PBE0-D3(BJ)//ωB97X-D3(BJ) run on the gas-phase dissociative electron attachment e⁻ + SiF(NHMe) → SiF⁻ + NHMe (remark: not checked against measurements) finished: thermochemical threshold at 0 K = 3.31 eV
r²SCAN-D4//ωB97X-D3(BJ) run on the gas-phase dissociative ionization e⁻ + C2HF5 → C2F5⁺ + H + 2 e⁻, parent molecule: pentafluoroethane finished: thermochemical threshold at 0 K = 13.43 eV
r²SCAN-D4//ωB97X-D3(BJ) run on the gas-phase ion-pair formation e⁻ + Ta(NEt2) → Ta⁻ + NEt2⁺ (rearranged) + e⁻ (remark: not checked against measurements; an atom's spin-orbit lowering may be too small) finished: thermochemical threshold at 0 K = 8.69 eV
ωB97M-V//ωB97X-D3(BJ) run on dissociative (e,2e) ionization of gas-phase WCl4(NH2) to NH2⁺ and neutral WCl4 (remark: not checked against measurements) finished: thermochemical threshold at 0 K = 14.15 eV